wurtzite GaP (P63mc), +2.4% uniaxial strain along [11-20] by CHGNet 0.3.0 (machine-learned potential) => energy relative to the unstrained structure 1.884 meV per atom, uniaxial stress (+ tensile, − compressive) 1.229 GPa
L10 PtZn, (001) plane strained biaxially by -1.2% by MACE-MPA-0 (machine-learned potential) => energy relative to the unstrained structure 3.035 meV per atom, mean in-plane stress σ_∥ (positive = tensile) -2.846 GPa